the (Ge)(O)(Si)Si dangling-bond center, with the DB on the central Si, near the SiO$_{2}$/Si$_{0.5}$Ge$_{0.5}$(001) interface (Si$_{0.5}$Ge$_{0.5}$ coherently strained to Si) (0.7 Å into the Si0.5Ge0.5 from interface 2, total charge -1, reaction: Si-H + H in a bond of the channel → bare Si + H2) was studied in HSE06 (remark: one path at one site in one model; the bonds that change differ from those named; this method missed its lab check), where its energy of the initial state relative to the neutral dangling bond alone, H2 in the gas and an electron at the conduction edge of Si0.5Ge0.5 equals -0.35 eV and its energy of the transition state relative to the neutral dangling bond alone, H2 in the gas and an electron at the conduction edge of Si0.5Ge0.5 equals 0.86 eV.